Simulation summary

At the DFT (r2SCAN) level, a (001)-oriented MoNi2 surface in Cmcm (8.3 Å slab) shows a density of states within about 0.2 eV of the Fermi energy of 0.862 states/eV per atom.

At the DFT (r2SCAN) level, the (001) surface of HfTi2Sb in Cmcm (7.8 Å film) shows a density of states within about 0.2 eV of the Fermi energy of 1.223 states/eV per atom.

According to DFT (PBEsol), a (100) film of TlInSe (about 11 Å thick (on the ordered crystal's own axes)) has a density of states within about 0.2 eV of the Fermi energy of 0.151 states/eV per atom.

According to DFT (r2SCAN), a (001)-oriented Zr2Sn surface in Pnma (4.6 Å slab) has a density of states within about 0.2 eV of the Fermi energy of 1.090 states/eV per atom.

According to DFT (PBEsol), SrAuAg in P-6m2 has a density of states within about 0.2 eV of the Fermi energy of 0.314 states/eV per atom, an average electron speed at the Fermi level of 8.209 10⁵ m/s, an arithmetic mean of the Voigt and Reuss shear moduli of 19.87 GPa, a polycrystalline Young's modulus (Hill) of 52.89 GPa, a C11 of 105.8 GPa and a C12 of 71.29 GPa.

At the HSE03 level, a (110)-oriented SrLa2Ag surface in P4mm (8.0 Å slab) shows a density of states within about 0.2 eV of the Fermi energy of 1.047 states/eV per atom.

According to DFT (r2SCAN), Ba2PtPdGa6 in R-3m has a density of states within about 0.2 eV of the Fermi energy of 0.233 states/eV per atom.

According to r2SCAN+D3(BJ)+SOC, a (0001)-oriented Ni3Ti-type ZrPt3 surface (20.8 Å slab) has a density of states within about 0.2 eV of the Fermi energy of 0.305 states/eV per atom.

According to rMS-RPBEl, a (100)-oriented Mg2B surface in C2/m (10.8 Å slab) has a density of states within about 0.2 eV of the Fermi energy of 0.293 states/eV per atom.

At the DFT (PBEsol) level, the (001) surface of TiRh in Cmcm (8.5 Å film) shows a density of states within about 0.2 eV of the Fermi energy of 0.847 states/eV per atom.

According to hybrid DFT (HSE06), a (101) thin film of TaAu (≈12-Å-thick layer, film plane {111} in the underlying cubic frame) has a density of states within about 0.2 eV of the Fermi energy of 0.520 states/eV per atom.

At the HSE12s level, a (100) film of TiWCu (about 8 Å thick (on the ordered crystal's own axes), with Ni for the outermost Cu) shows a density of states within about 0.2 eV of the Fermi energy of 0.568 states/eV per atom.

At the vdW-DF3-opt1 level, a (110)-oriented TaPtZn2 surface in P4mm (6.0 Å slab) shows a density of states within about 0.2 eV of the Fermi energy of 0.488 states/eV per atom.

At the DFT (r2SCAN) level, a (010)-oriented SrAu3Sn3 surface in Pmmn (11.2 Å slab) shows a density of states within about 0.2 eV of the Fermi energy of 0.331 states/eV per atom.

According to DFT (PBEsol), Zr2TiN in P63/mmc has a density of states within about 0.2 eV of the Fermi energy of 0.945 states/eV per atom, an arithmetic mean of the Voigt and Reuss shear moduli of 69.52 GPa, a polycrystalline Young's modulus (Hill) of 179.1 GPa, a C11 of 255.8 GPa, a C12 of 113.4 GPa and a C13 of 69.64 GPa.

According to SG4, a (11-20)-oriented V2ZnN surface in R-3m (8.6 Å slab) has a density of states within about 0.2 eV of the Fermi energy of 0.729 states/eV per atom.

According to vdW-DF3-opt2, a (010) film of VMo3 (about 9 Å thick ({110} on the underlying cubic axes)) (remark: doubtful) has a density of states within about 0.2 eV of the Fermi energy of 0.784 states/eV per atom.

At the hybrid DFT (HSE06) level, a (100)-oriented YFeIrSi2 surface in I-4m2 (6.0 Å slab) shows a density of states within about 0.2 eV of the Fermi energy of 0.328 states/eV per atom and a max. atomic spin moment ms of 2.957 μB.

According to hybrid DFT (HSE06), a (010)-oriented ZrPt4Pd surface in Cmcm (5.9 Å slab) has a density of states within about 0.2 eV of the Fermi energy of 0.526 states/eV per atom.

At the DFT (LDA) level, the (10-11) surface of MgNi2In4 in R-3m (7.4 Å film) (remark: doubtful) shows a density of states within about 0.2 eV of the Fermi energy of 0.581 states/eV per atom.

At the DFT (PBEsol) level, a (110)-oriented Y2SbTe surface in P4/mmm (15.3 Å slab) (remark: doubtful) shows a density of states within about 0.2 eV of the Fermi energy of 0.419 states/eV per atom.

According to HSEsol, a (100)-oriented Ti2CuH2 surface in I4/mmm (6.2 Å slab) has a density of states within about 0.2 eV of the Fermi energy of 0.337 states/eV per atom.

At the DFT (r2SCAN) level, a (001)-oriented CoNi surface in C2/m (7.5 Å slab) shows a density of states within about 0.2 eV of the Fermi energy of 0.972 states/eV per atom, a near-EF spin polarization of -71.09 % and a max. atomic spin moment ms of 1.942 μB.

According to DFT (r2SCAN), a (010)-oriented Sc2Fe2CSn2 surface in C2/m (6.7 Å slab) has a density of states within about 0.2 eV of the Fermi energy of 0.541 states/eV per atom, a near-EF spin polarization of -20.69 % and a max. atomic spin moment ms of 2.542 μB.